{"formula": "TlBa2TaO6", "sg": "R-3", "case": "(02-21) surface", "xc": "r²SCAN", "surface energy σ [J/m²]": 1.07}
{"formula": "Ca2Sc2O5", "sg": "P-3m1", "case": "(0001) surface", "xc": "r2SCAN+rVV10", "surface energy σ [J/m²]": 0.28}